Simulation summary

ordered Ta0.5Nb0.5N in Imm2 by DFT (PBE) → electronic density of states near the Fermi level (within about 0.4 eV) 0.089 states/eV per atom, configurational energy relative to the ordered P-6m2 structure containing 25% unlike pairs 0.515 meV per atom
NbSSe in P-6m2, P-6m2 chemical order, 30% hetero-pairs by PBE+D3(BJ) (remark: doubtful) → electronic density of states near the Fermi level (within about 0.4 eV) 0.707 states/eV per atom
Pt3NbS6Se2 in P2/m, pressurized to 8 GPa by LDA (VWN) (remark: doubtful) → electronic density of states near the Fermi level (within about 0.4 eV) 0.370 states/eV per atom
nickel oxide in P4/nmm by DFT-LDA → electronic density of states near the Fermi level (within about 0.4 eV) 0.894 states/eV per atom
Mo2ZrN3 in P6_322, -2.4% biaxial strain parallel to (11-20) by DFT (PBE) → electronic density of states near the Fermi level (within about 0.4 eV) 0.398 states/eV per atom
tin in P4/nmm, under uniaxial strain of +2% in the [001] direction by DFT-LDA (remark: doubtful: it relaxed to a cell whose proportions differ from the given one's by over 8%) → electronic density of states near the Fermi level (within about 0.4 eV) 0.560 states/eV per atom, ΔE vs. the undeformed cell -2.261 meV per atom, uniaxial stress σ (positive in tension) 2.271 GPa
Ti6CN5 in P2/m, +2.4% biaxial strain parallel to (001) by WC → electronic density of states near the Fermi level (within about 0.4 eV) 0.393 states/eV per atom
CoIrRu in P3m1 by DFT (PBEsol) → electronic density of states near the Fermi level (within about 0.4 eV) 1.157 states/eV per atom, largest local spin magnetic moment μ_spin 1.520 μB
Sn3V2S2Se8 in P3m1 by optB88-vdW → electronic density of states near the Fermi level (within about 0.4 eV) 0.430 states/eV per atom, spin polarization ratio near the Fermi energy 69.00 %, largest local spin magnetic moment μ_spin 1.321 μB
Ru6NbTa5 in C2/m, pressurized to 4 GPa by DFT (PBEsol) → electronic density of states near the Fermi level (within about 0.4 eV) 0.848 states/eV per atom
W2MoReTe8 in Pm, +1.6% biaxial strain in the (001) plane by PBE+D3(BJ) → electronic density of states near the Fermi level (within about 0.4 eV) 0.427 states/eV per atom, ΔE vs. the undeformed cell 5.327 meV per atom, mean biaxial stress (tension positive) 2.228 GPa
CoCuAl2 in Cmmm by LAK (remark: doubtful) → electronic density of states near the Fermi level (within about 0.4 eV) 0.550 states/eV per atom
CrVO4-type PVO4 in Cmcm, spin-unpolarized by LAK (remark: doubtful) → electronic density of states near the Fermi level (within about 0.4 eV) 0.540 states/eV per atom
Nb6AsP5 in Imm2, under uniaxial strain of +1.6% in the [010] direction by DFT (PBEsol) → electronic density of states near the Fermi level (within about 0.4 eV) 0.264 states/eV per atom, ΔE vs. the undeformed cell 2.911 meV per atom, uniaxial stress σ (positive in tension) 3.832 GPa
HfCo5NiGe6 in Cmm2, at 15 GPa by DFT (PBEsol) → electronic density of states near the Fermi level (within about 0.4 eV) 0.654 states/eV per atom, spin polarization ratio near the Fermi energy 1.61 %, largest local spin magnetic moment μ_spin 0.101 μB
MoCr2O9 in P4/mmm by DFT (PBEsol) (remark: doubtful) → electronic density of states near the Fermi level (within about 0.4 eV) 0.481 states/eV per atom
bcc indium, pressurized to 1 GPa by r2SCAN meta-GGA → electronic density of states near the Fermi level (within about 0.4 eV) 0.437 states/eV per atom, ΔH relative to Pm-3m -23.97 meV per atom
Pt3TiS6Se2 in P3m1, +1.2% biaxial strain parallel to (0001) by vdW-DF (remark: doubtful) → electronic density of states near the Fermi level (within about 0.4 eV) 0.225 states/eV per atom
PtTi6ZrSi8 in Pm by DFT (PBEsol) → electronic density of states near the Fermi level (within about 0.4 eV) 0.514 states/eV per atom
Al6N5As in Cm by AM05 → electronic density of states near the Fermi level (within about 0.4 eV) 0.029 states/eV per atom
FeB-type zirconium monosilicide by DFT-LDA → electronic density of states near the Fermi level (within about 0.4 eV) 0.304 states/eV per atom
V3TiO8 in Immm by r2SCAN meta-GGA → electronic density of states near the Fermi level (within about 0.4 eV) 0.443 states/eV per atom, spin polarization ratio near the Fermi energy 99.79 %, largest local spin magnetic moment μ_spin 0.879 μB
Al7Pt4Ir in P2/m, pressurized to 4 GPa by DFT (PBE) → electronic density of states near the Fermi level (within about 0.4 eV) 0.317 states/eV per atom
AgCo in P-6m2, spins antiparallel between neighbouring (10-10) planes by DFT (PBEsol) → electronic density of states near the Fermi level (within about 0.4 eV) 1.504 states/eV per atom, largest local spin magnetic moment μ_spin 1.546 μB, total energy with respect to the ferromagnetically initialised solution 167.4 meV per Co atom